According to r2SCAN and r2SCAN+rVV10, ScOBr (scandium oxide bromide) (space group Pmmn) has an electronic contribution to the dielectric constant of 3.82, a lattice contribution to the permittivity ε_latt of 5.02, a refractive index (RI) of 1.96, a birefringence δ of 0.215, a sub-bandgap reflectance of 0.104 and an αel of 6.99 Å³ per formula unit.